Task: estimate the r²SCAN+rVV10 shifted to the HSE06 gap result for RbAgCdSe<sub>2</sub> (Cmme).
Answer: refractive index at long wavelengths 2.33, electronic permittivity 5.43, refractive index at 589 nm 2.49, birefringence at long wavelengths 0.068, birefringence at 589 nm 0.113 and onset of direct absorption at 1 per μm 2.98 eV

Q: What does r²SCAN+rVV10 shifted to the HSE06 gap give for Rb2Li2ThSe4 (C2/m)?
A: The refractive index at long wavelengths is 2.19, the electronic permittivity is 4.79, the refractive index at 589 nm is 2.31, the birefringence at long wavelengths is 0.089, the birefringence at 589 nm is 0.117 and the Abbe number is 12.

Q: What does r²SCAN+rVV10 shifted to the HSE06 gap give for MnSbTe2I (C2/m)?
A: The refractive index at long wavelengths is 3.51, the electronic permittivity is 12.3, the refractive index at 589 nm is 4.79, the birefringence at long wavelengths is 0.671, the birefringence at 589 nm is 1.816 and the onset of direct absorption at 1 per μm is 1.80 eV.

Q: What does r²SCAN+U shifted to the HSE06 gap give for Ce<sub>2</sub>Ta<sub>2</sub>O<sub>7</sub>Cl<sub>2</sub> (C2/m)?
A: The refractive index at long wavelengths is 2.07, the electronic permittivity is 4.29, the refractive index at 589 nm is 2.13, the birefringence at long wavelengths is 0.021, the birefringence at 589 nm is 0.041 and the onset of direct absorption at 1 per μm is 2.60 eV.

Task: estimate the r²SCAN+rVV10 shifted to the HSE06 gap result for LiAgCaBr4 (Imma).
Answer: refractive index at long wavelengths 1.84, electronic permittivity 3.40, refractive index at 589 nm 1.88, birefringence at long wavelengths 0.050, birefringence at 589 nm 0.055 and Abbe number 30

Q: What does r²SCAN+rVV10 shifted to the HSE06 gap give for CsBiCdTe<sub>3</sub> (Cmcm)?
A: The refractive index at long wavelengths is 3.22, the electronic permittivity is 10.4, the refractive index at 589 nm is 4.16, the birefringence at long wavelengths is 0.602, the birefringence at 589 nm is 1.937 and the onset of direct absorption at 1 per μm is 1.58 eV.

Task: estimate the r²SCAN+rVV10 shifted to the HSE06 gap result for Cs<sub>3</sub>TbTm<sub>2</sub>Te<sub>6</sub> (C2/m).
Answer: refractive index at long wavelengths 2.47, electronic permittivity 6.10, refractive index at 589 nm 2.74, birefringence at long wavelengths 0.103, birefringence at 589 nm 0.189 and onset of direct absorption at 1 per μm 2.85 eV

Task: estimate the r²SCAN shifted to the HSE06 gap result for NaPuMoO<sub>4</sub>(SeO<sub>4</sub>) (I-4).
Answer: refractive index at long wavelengths 1.96, electronic permittivity 3.83, refractive index at 589 nm 2.01, birefringence at long wavelengths 0.033, birefringence at 589 nm 0.047 and onset of direct absorption at 1 per μm 2.92 eV

Q: What does r²SCAN+rVV10 shifted to the HSE06 gap give for Cs2(OH)Br (P21/m)?
A: The refractive index at long wavelengths is 1.63, the electronic permittivity is 2.66, the refractive index at 589 nm is 1.65, the birefringence at long wavelengths is 0.009, the birefringence at 589 nm is 0.009 and the Abbe number is 43.

Q: What does r²SCAN+rVV10 shifted to the HSE06 gap give for CsAuSe (Cmcm)?
A: The refractive index at long wavelengths is 2.20, the electronic permittivity is 4.83, the refractive index at 589 nm is 2.32, the birefringence at long wavelengths is 0.371, the birefringence at 589 nm is 0.457 and the Abbe number is 12.

Q: What does r²SCAN shifted to the HSE06 gap give for Bi<sub>3</sub>Al<sub>5</sub>O<sub>12</sub> (Ia-3d)?
A: The refractive index at long wavelengths is 2.11, the electronic permittivity is 4.43, the refractive index at 589 nm is 2.16, the Abbe number is 27, the onset of direct absorption at 1 per μm is 4.59 eV and the theoretical onset above band gap is 0.23 eV.

Task: estimate the r²SCAN+U+rVV10 shifted to the HSE06 gap result for BaSn2VCl8 (P-1).
Answer: refractive index at long wavelengths 2.00, electronic permittivity 4.01, refractive index at 589 nm 2.07, birefringence at long wavelengths 0.065, birefringence at 589 nm 0.078 and Abbe number 21